Calculated properties

[r2SCAN ΔSCF on r2SCAN+rVV10 geometries] adsorbate-free W(110), Cl atom (bonded to 3 W of the surface; one of 2 alike) of reacted Cl2 (split into 2 × Cl (on W)), coverage 0.88 × 10¹⁴ cm⁻² (remark: its lab check passed, but had no case like this; other products may be lower): Fermi-referenced Cl 2p3/2 XPS binding energy calibrated to a single measured peak = 199.63 eV
[PBEsol ΔSCF on r2SCAN+rVV10 geometries] adsorbate-free Rh(111), Cl atom (bonded to 3 Rh of the surface) of reacted WCl6 (split into Cl5W (on Rh) and Cl (on Rh)), coverage 1.01 × 10¹⁴ cm⁻² (remark: its lab check passed, but had no case like this; other products may be lower): Fermi-referenced Cl 2p3/2 XPS binding energy calibrated to a single measured peak = 198.68 eV